{"compound": "reaction Ir(acac)(CO)2(g) + 12 N2O(g) → Ir(s) + 7 CO2(g) + 3/2 H2(g) + 12 N2(g) + 2 H2O(g)", "system": "acac: acetylacetonate", "method": "ωB97M(2) with measured sublimation enthalpies", "remark": "the same calculation in ωB97M-V missed its lab check", "Δ_rH(298 K) [eV]": -36.20}
{"compound": "reaction 1/2 [RhCl(CO)2]2(g) + 1/2 [AlCl3]2(g) + 2 H2(g) → RhAl(s) + 2 CO(g) + 4 HCl(g)", "method": "ωB97M(2) with measured sublimation enthalpies and rev-vdW-DF2's formation energy of the solid", "remark": "the same calculation in ωB97M-V missed its lab check", "Δ_rH(298 K) [eV]": 2.73}
{"compound": "reaction Ru(chd)(CO)3(g) + 3 [AlH(CH3)2]2(g) → RuAl6(s) + chd(g) + 3 CO(g) + 6 CH3(g) + 6 CH4(g)", "system": "chd: 1,3-cyclohexadiene", "method": "ωB97M-V with measured sublimation enthalpies and rev-vdW-DF2's formation energy of the solid", "remark": "this method missed its lab check", "Δ_rH(298 K) [eV]": 8.31}
{"compound": "the reaction Ti(C6H6)2(g) + 3/2 [AlCl3]2(g) + 9/2 H2(g) → Al3Ti(s) + 2 C6H6(g) + 9 HCl(g)", "method": "CCSD(T) with measured sublimation enthalpies and rev-vdW-DF2's formation energy of the solid", "Δ_rH(298 K) [eV]": 9.98}